Simulation summary

Crystal, Space group, System, Theory, Remark, Result
hexagonal Au2Ga2In, P6_3/mmc, "(10-11) single crystal, in-plane transport perpendicular to [-12-10], fully diffuse surface scattering (p = 0)", r2SCAN + a Boltzmann size-effect model, not checked against measurements; its bulk resistivity comes from a calculation that missed its lab check, square-wire resistivity at 295 K (5 nm wide) 72.4 μΩ cm; square-wire resistivity at 295 K (10 nm wide) 45.7 μΩ cm; square-wire resistivity at 295 K (20 nm wide) 32.2 μΩ cm
PdIn, Pm-3m, "averaged over orientations, single crystal with fully diffuse surfaces", PBEsol + a Boltzmann size-effect model, not checked against measurements; its bulk resistivity comes from a calculation that missed its lab check, square-wire resistivity at 295 K (5 nm wide) 29.5 μΩ cm; square-wire resistivity at 295 K (10 nm wide) 20.6 μΩ cm; square-wire resistivity at 295 K (20 nm wide) 16.2 μΩ cm; square-wire resistivity at 295 K (50 nm wide) 13.6 μΩ cm
hafnium lead carbide MAX phase, -, "Fuchs–Sondheimer p = 0, no grain-boundary scattering, averaged over orientations", r2SCAN + SOC + a Boltzmann size-effect model, not checked against measurements; its bulk resistivity comes from a calculation that missed its lab check, square-wire resistivity at 295 K (5 nm wide) 107 μΩ cm; square-wire resistivity at 295 K (10 nm wide) 74.7 μΩ cm; square-wire resistivity at 295 K (20 nm wide) 58.3 μΩ cm; square-wire resistivity at 295 K (50 nm wide) 49.0 μΩ cm
L10 CdPd, -, "(100) single crystal, in-plane transport perpendicular to [010], fully diffuse surface scattering (p = 0)", r2SCAN + a Boltzmann size-effect model, not checked against measurements; its bulk resistivity comes from a calculation that missed its lab check, square-wire resistivity at 295 K (5 nm wide) 20.0 μΩ cm; square-wire resistivity at 295 K (10 nm wide) 11.1 μΩ cm; square-wire resistivity at 295 K (20 nm wide) 6.63 μΩ cm
hexagonal BiPd, P6_3/mmc, "Fuchs–Sondheimer p = 0, no grain-boundary scattering, averaged over orientations", r2SCAN + a Boltzmann size-effect model, not checked against measurements; its bulk resistivity comes from a calculation that missed its lab check, square-wire resistivity at 295 K (5 nm wide) 32.1 μΩ cm; square-wire resistivity at 295 K (10 nm wide) 21.5 μΩ cm; square-wire resistivity at 295 K (20 nm wide) 16.2 μΩ cm; square-wire resistivity at 295 K (50 nm wide) 13.1 μΩ cm
hexagonal B2Ir3Lu, P6/mmm, "(0001) single crystal, in-plane transport perpendicular to [11-20], fully diffuse surface scattering (p = 0)", RPBE + a Boltzmann size-effect model, not checked against measurements; its bulk resistivity comes from a calculation that missed its lab check; the phonons aren't converged; the lattice has imaginary phonons at 295 K in one or more functionals, square-wire resistivity at 295 K (5 nm wide) 171 μΩ cm; square-wire resistivity at 295 K (10 nm wide) 143 μΩ cm; square-wire resistivity at 295 K (20 nm wide) 129 μΩ cm
tetragonal Ag2Ge2Sr, I4/mmm, "(101)-oriented single crystal, current direction [010], completely diffuse boundary scattering at the surfaces", r2SCAN + a Boltzmann size-effect model, not checked against measurements; its bulk resistivity comes from a calculation that missed its lab check, square-wire resistivity at 295 K (5 nm wide) 54.8 μΩ cm; square-wire resistivity at 295 K (10 nm wide) 34.9 μΩ cm; square-wire resistivity at 295 K (20 nm wide) 24.8 μΩ cm
MgCu4In, F-43m, "(110) top surface, current in that plane and perpendicular to [1-10], single crystal with fully diffuse surfaces", r2SCAN + a Boltzmann size-effect model, not checked against measurements; its bulk resistivity comes from a calculation that missed its lab check, square-wire resistivity at 295 K (5 nm wide) 28.1 μΩ cm; square-wire resistivity at 295 K (10 nm wide) 18.4 μΩ cm; square-wire resistivity at 295 K (20 nm wide) 13.5 μΩ cm
AuCu3-type In3Y, -, "Fuchs–Sondheimer p = 0, no grain-boundary scattering, averaged over orientations", r2SCAN + a Boltzmann size-effect model, not checked against measurements; its bulk resistivity comes from a calculation that missed its lab check, square-wire resistivity at 295 K (5 nm wide) 35.8 μΩ cm; square-wire resistivity at 295 K (10 nm wide) 24.4 μΩ cm; square-wire resistivity at 295 K (20 nm wide) 18.7 μΩ cm; square-wire resistivity at 295 K (50 nm wide) 15.3 μΩ cm
hexagonal tantalum diboride, -, "(10-10) single crystal, in-plane transport perpendicular to [-12-10], fully diffuse surface scattering (p = 0)", r2SCAN + a Boltzmann size-effect model, not checked against measurements; its bulk resistivity comes from a calculation that missed its lab check, square-wire resistivity at 295 K (5 nm wide) 22.6 μΩ cm; square-wire resistivity at 295 K (10 nm wide) 16.6 μΩ cm; square-wire resistivity at 295 K (20 nm wide) 13.7 μΩ cm
tetragonal LaOs2Si2, I4/mmm, "(111)-oriented single crystal, current direction [1-10], completely diffuse boundary scattering at the surfaces", r2SCAN + a Boltzmann size-effect model, not checked against measurements; its bulk resistivity comes from a calculation that missed its lab check, square-wire resistivity at 295 K (5 nm wide) 69.4 μΩ cm; square-wire resistivity at 295 K (10 nm wide) 48.3 μΩ cm; square-wire resistivity at 295 K (20 nm wide) 37.3 μΩ cm
Ti2AlN, P63/mmc, "(10-11) top surface, current in that plane and perpendicular to [-12-10], single crystal with fully diffuse surfaces", r2SCAN + a Boltzmann size-effect model, not checked against measurements; its bulk resistivity comes from a calculation that missed its lab check, square-wire resistivity at 295 K (5 nm wide) 43.9 μΩ cm; square-wire resistivity at 295 K (10 nm wide) 34.2 μΩ cm; square-wire resistivity at 295 K (20 nm wide) 29.0 μΩ cm
LiPt7, Fm-3m, "(110) top surface, current along [1-10], single crystal with fully diffuse surfaces", r2SCAN + a Boltzmann size-effect model, not checked against measurements; its bulk resistivity comes from a calculation that missed its lab check, square-wire resistivity at 295 K (5 nm wide) 19.5 μΩ cm; square-wire resistivity at 295 K (10 nm wide) 15.6 μΩ cm; square-wire resistivity at 295 K (20 nm wide) 13.4 μΩ cm
tetragonal AuCuSn, I4/mmm, "(101)-oriented single crystal, current direction [010], completely diffuse boundary scattering at the surfaces", r2SCAN + a Boltzmann size-effect model, not checked against measurements; its bulk resistivity comes from a calculation that missed its lab check, square-wire resistivity at 295 K (5 nm wide) 28.5 μΩ cm; square-wire resistivity at 295 K (10 nm wide) 18.5 μΩ cm; square-wire resistivity at 295 K (20 nm wide) 13.6 μΩ cm
tetragonal Ge2LuNi2, I4/mmm, "Fuchs–Sondheimer p = 0, no grain-boundary scattering, averaged over orientations", PBEsol + a Boltzmann size-effect model, not checked against measurements; its bulk resistivity comes from a calculation that missed its lab check, square-wire resistivity at 295 K (5 nm wide) 48.3 μΩ cm; square-wire resistivity at 295 K (10 nm wide) 36.7 μΩ cm; square-wire resistivity at 295 K (20 nm wide) 30.8 μΩ cm; square-wire resistivity at 295 K (50 nm wide) 27.4 μΩ cm
orthorhombic Al6Re, Cmcm, "(101) single crystal, in-plane transport perpendicular to [010], fully diffuse surface scattering (p = 0)", r2SCAN + a Boltzmann size-effect model, not checked against measurements; its bulk resistivity comes from a calculation that missed its lab check, square-wire resistivity at 295 K (5 nm wide) 140 μΩ cm; square-wire resistivity at 295 K (10 nm wide) 98.7 μΩ cm; square-wire resistivity at 295 K (20 nm wide) 78.1 μΩ cm
IrO2, P42/mnm, "averaged over orientations, single crystal with fully diffuse surfaces", r2SCAN + a Boltzmann size-effect model, not checked against measurements; its bulk resistivity comes from a calculation that missed its lab check, square-wire resistivity at 295 K (5 nm wide) 33.2 μΩ cm; square-wire resistivity at 295 K (10 nm wide) 21.0 μΩ cm; square-wire resistivity at 295 K (20 nm wide) 14.8 μΩ cm; square-wire resistivity at 295 K (50 nm wide) 11.1 μΩ cm
Li2RhGa, F-43m, "averaged over orientations, single crystal with fully diffuse surfaces", r2SCAN + SOC + a Boltzmann size-effect model, not checked against measurements; its bulk resistivity comes from a calculation that missed its lab check, square-wire resistivity at 295 K (5 nm wide) 26.7 μΩ cm; square-wire resistivity at 295 K (10 nm wide) 17.4 μΩ cm; square-wire resistivity at 295 K (20 nm wide) 12.7 μΩ cm; square-wire resistivity at 295 K (50 nm wide) 9.93 μΩ cm
cubic In2LiRh, Fm-3m, "(110)-oriented single crystal, current direction [1-10], completely diffuse boundary scattering at the surfaces", r2SCAN + a Boltzmann size-effect model, not checked against measurements; its bulk resistivity comes from a calculation that missed its lab check, square-wire resistivity at 295 K (5 nm wide) 28.2 μΩ cm; square-wire resistivity at 295 K (10 nm wide) 18.0 μΩ cm; square-wire resistivity at 295 K (20 nm wide) 13.0 μΩ cm
Heusler AlCu2Zr, -, "Fuchs–Sondheimer p = 0, no grain-boundary scattering, averaged over orientations", PBEsol + a Boltzmann size-effect model, not checked against measurements; its bulk resistivity comes from a calculation that missed its lab check, square-wire resistivity at 295 K (5 nm wide) 41.3 μΩ cm; square-wire resistivity at 295 K (10 nm wide) 28.8 μΩ cm; square-wire resistivity at 295 K (20 nm wide) 22.8 μΩ cm; square-wire resistivity at 295 K (50 nm wide) 19.4 μΩ cm
SrAg2Si2, I4/mmm, "averaged over orientations, single crystal with fully diffuse surfaces", r2SCAN + a Boltzmann size-effect model, not checked against measurements; its bulk resistivity comes from a calculation that missed its lab check, square-wire resistivity at 295 K (5 nm wide) 41.1 μΩ cm; square-wire resistivity at 295 K (10 nm wide) 25.7 μΩ cm; square-wire resistivity at 295 K (20 nm wide) 17.8 μΩ cm; square-wire resistivity at 295 K (50 nm wide) 13.1 μΩ cm
hexagonal NbRh3, P6_3/mmc, "(0001)-oriented single crystal, current direction [11-20], completely diffuse boundary scattering at the surfaces", r2SCAN + a Boltzmann size-effect model, not checked against measurements; its bulk resistivity comes from a calculation that missed its lab check, square-wire resistivity at 295 K (5 nm wide) 29.4 μΩ cm; square-wire resistivity at 295 K (10 nm wide) 20.4 μΩ cm; square-wire resistivity at 295 K (20 nm wide) 15.7 μΩ cm
cubic LuRu, Pm-3m, "Fuchs–Sondheimer p = 0, no grain-boundary scattering, averaged over orientations", RPBE + a Boltzmann size-effect model, not checked against measurements; its bulk resistivity comes from a calculation that missed its lab check, square-wire resistivity at 295 K (5 nm wide) 24.9 μΩ cm; square-wire resistivity at 295 K (10 nm wide) 17.1 μΩ cm; square-wire resistivity at 295 K (20 nm wide) 13.2 μΩ cm; square-wire resistivity at 295 K (50 nm wide) 11.0 μΩ cm
Cu3Au-type Ir3Sc, -, "(001) single crystal, in-plane transport perpendicular to [100], fully diffuse surface scattering (p = 0)", r2SCAN + a Boltzmann size-effect model, not checked against measurements; its bulk resistivity comes from a calculation that missed its lab check, square-wire resistivity at 295 K (5 nm wide) 36.1 μΩ cm; square-wire resistivity at 295 K (10 nm wide) 28.6 μΩ cm; square-wire resistivity at 295 K (20 nm wide) 24.8 μΩ cm
L12 Al3Li, -, "(111) single crystal, in-plane transport perpendicular to [10-1], fully diffuse surface scattering (p = 0)", r2SCAN + a Boltzmann size-effect model, not checked against measurements; its bulk resistivity comes from a calculation that missed its lab check, square-wire resistivity at 295 K (5 nm wide) 20.7 μΩ cm; square-wire resistivity at 295 K (10 nm wide) 12.7 μΩ cm; square-wire resistivity at 295 K (20 nm wide) 8.55 μΩ cm
L10 GaTi, -, "(101) single crystal, in-plane transport perpendicular to [010], fully diffuse surface scattering (p = 0)", r2SCAN + a Boltzmann size-effect model, not checked against measurements; its bulk resistivity comes from a calculation that missed its lab check, square-wire resistivity at 295 K (5 nm wide) 46.6 μΩ cm; square-wire resistivity at 295 K (10 nm wide) 33.4 μΩ cm; square-wire resistivity at 295 K (20 nm wide) 26.6 μΩ cm
tetragonal Mg2Rh, I4/mmm, "Fuchs–Sondheimer p = 0, no grain-boundary scattering, averaged over orientations", r2SCAN + a Boltzmann size-effect model, not checked against measurements; its bulk resistivity comes from a calculation that missed its lab check, square-wire resistivity at 295 K (5 nm wide) 31.9 μΩ cm; square-wire resistivity at 295 K (10 nm wide) 19.1 μΩ cm; square-wire resistivity at 295 K (20 nm wide) 12.5 μΩ cm; square-wire resistivity at 295 K (50 nm wide) 8.56 μΩ cm
cubic Cu2GeLi, Fm-3m, "(110) single crystal, in-plane transport perpendicular to [1-10], fully diffuse surface scattering (p = 0)", r2SCAN + a Boltzmann size-effect model, not checked against measurements; its bulk resistivity comes from a calculation that missed its lab check, square-wire resistivity at 295 K (5 nm wide) 27.4 μΩ cm; square-wire resistivity at 295 K (10 nm wide) 17.4 μΩ cm; square-wire resistivity at 295 K (20 nm wide) 12.2 μΩ cm
CaAg, Cmcm, "(001) top surface, current along [100], single crystal with fully diffuse surfaces", r2SCAN + a Boltzmann size-effect model, not checked against measurements; its bulk resistivity comes from a calculation that missed its lab check, square-wire resistivity at 295 K (5 nm wide) 37.9 μΩ cm; square-wire resistivity at 295 K (10 nm wide) 26.6 μΩ cm; square-wire resistivity at 295 K (20 nm wide) 20.7 μΩ cm
hexagonal CaPd5, P6/mmm, "(0001)-oriented single crystal, current direction [11-20], completely diffuse boundary scattering at the surfaces", r2SCAN + a Boltzmann size-effect model, not checked against measurements; its bulk resistivity comes from a calculation that missed its lab check, square-wire resistivity at 295 K (5 nm wide) 43.0 μΩ cm; square-wire resistivity at 295 K (10 nm wide) 32.4 μΩ cm; square-wire resistivity at 295 K (20 nm wide) 26.9 μΩ cm
bcc lithium metal, -, "(110)-oriented single crystal, current direction [1-11], completely diffuse boundary scattering at the surfaces", r2SCAN + a Boltzmann size-effect model, not checked against measurements, square-wire resistivity at 295 K (5 nm wide) 32.0 μΩ cm; square-wire resistivity at 295 K (10 nm wide) 21.8 μΩ cm; square-wire resistivity at 295 K (20 nm wide) 16.1 μΩ cm
rock-salt niobium monocarbide, -, "(001) single crystal, in-plane transport perpendicular to [110], fully diffuse surface scattering (p = 0)", r2SCAN + a Boltzmann size-effect model, not checked against measurements; its bulk resistivity comes from a calculation that missed its lab check, square-wire resistivity at 295 K (5 nm wide) 38.3 μΩ cm; square-wire resistivity at 295 K (10 nm wide) 30.9 μΩ cm; square-wire resistivity at 295 K (20 nm wide) 27.6 μΩ cm